Within rev-vdW-DF2, H₈TiAs₂F₆ in P3̄m1, No. 164 (remark: doubtful) is found to have an average electron effective mass of 6.27 mₑ.
C₆Al₂Cl₁₀N₂S₄ in P1̄, No. 2 (at 0.5 GPa) was studied in BEEF-vdW (remark: doubtful), where its average electron effective mass equals 2.03 mₑ.
Ag₂BeSiTe₃S in P1, No. 1 was studied in PBEsol (remark: doubtful), where its average electron effective mass equals 0.30 mₑ.
Ge₄SO₇ in R3, No. 146 was studied in r2SCAN, where its average electron effective mass equals 0.24 mₑ.
C14H12N2O4 in P-1 (at 6 GPa) was studied in sX-LDA (remark: doubtful), where its average electron effective mass equals 2.78 mₑ.
Within r2SCAN+rVV10, C₄H₅ClN₂O₄ in P2₁/c, No. 14 (at 1.5 GPa) (remark: doubtful: the result may have an error that comes from the set-up or the analysis) is found to have an average electron effective mass of 4.23 mₑ.
Within r2SCAN+rVV10, GeSb₄STe₆ in P3̄m1, No. 164 (remark: doubtful: the gap is so narrow that the bands may be inverted) is found to have an average electron effective mass of 0.12 mₑ.
Within LDA, CBr₄N₂S₃ in Pna2₁, No. 33 (at 1 GPa) is found to have an average electron effective mass of 4.49 mₑ.
Cr₂Ag₂O₇ in C2/m, No. 12 was studied in PBEsol (remark: doubtful), where its average electron effective mass equals 1.16 mₑ.
Within EV93, Sc₂SrBaF₁₀ in C2, No. 5 (remark: doubtful) is found to have an average electron effective mass of 6.19 mₑ.
C8H7AsO2 in P21 was studied in rVV10, where its average electron effective mass equals 2.49 mₑ.
Within rev-vdW-DF2, PdS₂Br₆ in P1̄, No. 2 (at 8 GPa) is found to have an average electron effective mass of 0.34 mₑ.
Within r2SCAN, AlFeKH₆ in P312, No. 149 (using the KOsAlH₆ cell parameters) is found to have an average electron effective mass of 1.41 mₑ.
Pb2HfZrO6 in Fm-3m (on the lattice of Pb2HfTiO6) was studied in rSCAN, where its average electron effective mass equals 0.27 mₑ.
Pb₄SrSe₄S in Immm, No. 71 was studied in r2SCAN (remark: doubtful), where its average electron effective mass equals 0.22 mₑ.
GaAl₃In₆P₁₀ in Pm, No. 6 (-3% (100) biaxial strain) was studied in HSE06, where its average electron effective mass equals 0.38 mₑ.
C₄H₈N₁₀O₈ in P1̄, No. 2 was studied in r2SCAN+D4 (remark: doubtful), where its average electron effective mass equals 4.44 mₑ.
Within r2SCAN+rVV10, NiSe₅SF₂ in P1, No. 1 (remark: doubtful: two programs disagree under rev-vdW-DF2) is found to have an average electron effective mass of 1.18 mₑ.
CH₄N₂S in P2₁/c, No. 14 (at 4 GPa) was studied in vdW-DF-C09 (remark: doubtful), where its average electron effective mass equals 0.88 mₑ.
CoCdCsH₆ in P312, No. 149 (at 12 GPa) was studied in rSCAN, where its average electron effective mass equals 1.06 mₑ.
HfSeBr₂ in R3m, No. 160 was studied in PBEsol (remark: doubtful: it relaxed to a cell whose proportions differ from the given one's by over 8%), where its average electron effective mass equals 1.50 mₑ.
C₁₀H₂₂MnN₄O₁₆P₄ in P1̄, No. 2 was studied in rev-vdW-DF2+U (remark: doubtful), where its average electron effective mass equals 7.38 mₑ.
Cs3SO4H in P-43m (-1% uniaxial strain along [111]) was studied in r2SCAN, where its average electron effective mass equals 0.53 mₑ.
Pd₄Te₃SeBr₈ in Cm, No. 8 (using the Pd₄Te₃SeI₈ cell parameters) was studied in rev-vdW-DF2 (remark: doubtful), where its average electron effective mass equals 1.63 mₑ.
Within r2SCAN, Ti₂HfBa₃O₉ in Amm2, No. 38 is found to have an average electron effective mass of 0.97 mₑ.
Within HSE06, 21H-SiC in P3m1, No. 156 (+1% (0001) biaxial strain) is found to have an average electron effective mass of 0.45 mₑ. Experimentally, unstrained SiC (phase not stated) has an electron mass of 0.6 m_e (mean value).
Within r2SCAN, Rb₂TeCl₄Br₂ in I4/mmm, No. 139 (using the Cs₂TeCl₄Br₂ cell parameters) is found to have an average electron effective mass of 0.59 mₑ.
Cd₃MgSTe₃ in P3m1, No. 156 was studied in r2SCAN, where its average electron effective mass equals 0.14 mₑ.
CoMnF₆ in R3̄, No. 148 was studied in r2SCAN (remark: not the ground state), where its average electron effective mass equals 3.51 mₑ.
Within HSE06, SnK₂MgS₄ in P4̄2m, No. 111 (using the MgAg₂SnS₄ cell parameters) is found to have an average electron effective mass of 0.35 mₑ.
LaSbO4 in I41/a was studied in PBEsol, where its average electron effective mass equals 0.45 mₑ.
SrCaPd2O6 in Amm2 (-0.8% uniaxial strain along [010]) was studied in r2SCAN (remark: doubtful), where its average electron effective mass equals 1.20 mₑ.